Compound; Case; Theory; Remark; Result
Al-rich antiphase boundary on (1 0 1) with displacement vector 1/2[1 -1 0] in L12 Al3Li; -; PBEsol; not checked against measurements; antiphase boundary energy at the chemical potential of elemental Al 0.123 J/m^2
the reaction Ni(tmeda)Cl2* + SiCl3* → Ni(tmeda)Cl* + SiCl4* on Ni-terminated δ-Ni2Si(100) (axes b < a < c); tmeda: tetramethylethylenediamine; harmonic transition-state theory on rev-vdW-DF2; "this method missed its lab check on barriers; only an estimate, as no saddle converged; further bonds break past the saddle"; "log10 of the forward rate coefficient in s⁻¹ per surface site at 200 °C, for unit coverages of the reactants 4.7; log10 of the forward rate coefficient in s⁻¹ per surface site at 300 °C, for unit coverages of the reactants 6.2; log10 of the forward rate coefficient in s⁻¹ per surface site at 400 °C, for unit coverages of the reactants 7.2; 300 °C reverse rate constant per site at unit coverages, log10(k/s⁻¹) 3.8"
α-SiO₂(0001) (quartz) with 9.7 geminal Si–OH groups per nm²; "C atom (in C11H25HfN3; bonded to H, 2 C and Hf; one of 5 alike) of reacted HfCp(NMe2)3 (turned into C11H25HfN3 (with H2 from the slab, on O)), θ = 0.70 nm⁻²"; r²SCAN ΔSCF on r²SCAN+rVV10 geometries; "its lab check passed, but had no case like this; other products may be lower"; C 1s binding energy (referenced to the vacuum level of the adsorbate-free surface, calibrated to one measured line) 290.97 eV
4H-SiC; chromium on the carbon site (Cr(C)), 4H, C k site, charge state +1, 3 unpaired electrons, off-site Cr (interstitial–vacancy-like), free-carrier scattering neglected, directionally averaged; HSE06 (partly with r²SCAN force constants) + T-matrix and Boltzmann transport; "the same calculation in r2SCAN missed its lab check on dopants that give free carriers; the defect's scattering is probably a little low; leaves out scattering by the defect's spin or reorientation; from a small supercell, whose images affect the defect strongly"; "n_defect for a 10% reduction in κL at 300 K 1.7e+18 cm^-3; n_defect for a 50% reduction in κL at 300 K 3.2e+19 cm^-3"
HfCp(NMe2)3 adsorbed on TiN(111), with a full layer of O in the places of the next N; coverage 0.68 per nm², intact; r²SCAN+rVV10; "not checked against measurements; an idealized termination; a bond of the surface opens"; adsorption energy, defined as E(adsorbate/surface) − E(surface) − E(free adsorbate) -2.01 eV
gaseous GaH2Et; name: ethyldihydridogallium; ωB97X-D3(BJ); -; "Ga–H distance (center to ligand) 1.572 Å; Ga–C distance (center to ligand) 1.970 Å; smallest C–Ga–H valence angle 120 deg; ∠(C–Ga–H)_max 121 deg; ∠H–Ga–H 119 deg"
amorphous In-Ga-Zn oxide (In:Ga:Zn = 1:1:2); O atom (bonded to 1 In, 1 Ga and 1 Zn at 1.85 to 2.09 Å), defect-free, quenched sample 4; r2SCAN; "such values missed their lab check; a learned potential made the glass"; "oxygen-17 quadrupolar coupling C_Q 5.41 MHz; electric field gradient asymmetry parameter 0.19"
reaction Al(iPr-amd)Cl* → Al(iPr-amd)* + Cl* on Al/Ni-terminated NiAl(110); iPr-amd: N,N'-diisopropylacetamidinate; RPBE//rev-vdW-DF2; this method puts whole depositions too far uphill; ΔE of reaction with adsorbates at infinite separation 0.37 eV
unsupported 6-cation-layer (100) slab cleaved from ferroelectric o-Hf₀.₅Zr₀.₅O₂ (Pca21); clean 1×2 slab, polar axis along c, alternating Hf/Zr layers; r²SCAN+rVV10; not checked against measurements; "surface energy per unit area (mean of both faces) 1.87 J/m^2; relative energy with the bulk monoclinic (P21/c) phase set to zero 535.8 meV per cation; polymorph energy of the bulk from which the slab was cut, measured from the monoclinic (P21/c) bulk 38.7 meV per cation; vacuum level offset ΔE_vac (positive polar face minus negative polar face) -0.19 eV"
SiH₃SiH₂ adsorbed on the (100) face of CoSi terminated by both cobalt and silicon and already bearing 12.8 silicon adatoms per square nanometer; A = 1.17 nm²; optB88-vdW//rev-vdW-DF2; the same calculation in rev-vdW-DF2 missed its lab check on clean surfaces; "ΔEf [SiH₄(g)/H₂(g) reference] -0.64 eV; E_ads − E_ads(clean surface), positive if weaker 1.48 eV"
an adlayer of atomic Cl on Ni/Si-terminated NiSi(010) (axes b < a < c); 1.16 nm² cell; harmonic free energies on rev-vdW-DF2; "not checked against measurements; rough, and ignores reactions"; "equilibrium coverage at 200 °C and 10 Pa Cl₂ 10.4 per nm²; equilibrium coverage at 300 °C and 10 Pa Cl₂ 10.4 per nm²; equilibrium coverage at 400 °C and 10 Pa Cl₂ 8.7 per nm²"
the reaction CH3C(CH3)N* + O* → CH3C(CH2)N* + OH* on Mo(111); -; RPBE//rev-vdW-DF2; -; ΔE‡ from the separately adsorbed reactants 0.53 eV